DFT results

Compound	Case	Method	Remark	Mean CN_eff(Dy)	Mean Dy bond distance [Å]	Mean QTAIM charge of Dy [e]	d_min(Dy–Dy) [Å]	Separation of the closest Dy–V_O pair [Å]	Average bond vector change in regions remote from the dopants [Å]
freestanding (-111)-oriented monoclinic HfO2 (P21/c) thin film with a thickness of 6 cation layers	no surface passivation, Dy incorporated mid-film on Hf sites, 2 per 44 Å² cell along with 1 oxygen vacancy	r2SCAN+rVV10	not checked against measurements	6.4	2.260	2.10	3.54	1.95	0.06